Calculated properties

Compound & Theory & Result \\
\hline
P-3m1 La2O3(01-11) on Pna21 CdP2(100) & r2SCAN+rVV10 & work of separation W_sep 0.618 J/m2; shortest nearest-neighbor distance across the interface 2.26 Å; dipole-induced potential shift at the interface -1.29 eV \\
Ta2B (211) [I4/mcm] with a V (110) [Im-3m] overlayer, fit 3 & r2SCAN+rVV10 & work of separation W_sep 5.81 J/m2; shortest nearest-neighbor distance across the interface 2.30 Å; work function difference (V minus Ta2B) 0.536 eV \\